First-principles data

BEEF-vdW gives CoIn2 (space group P4/mmm) a C13 of 48.53 GPa, a C33 of 182.3 GPa, a C44 of 32.17 GPa, a Poisson's ratio (Voigt–Reuss–Hill average) of 0.276, an aggregate compressional wave velocity VP of 4.182 km/s and a vt (polycrystal) of 2.326 km/s. PBEsol predicts that NaMoO2 (space group R-3m, #166) has a C13 of 85.79 GPa, a C33 of 293.4 GPa, a C44 of 92.58 GPa, a Poisson's ratio (Voigt–Reuss–Hill average) of 0.264, an aggregate compressional wave velocity VP of 6.918 km/s and a vt (polycrystal) of 3.920 km/s.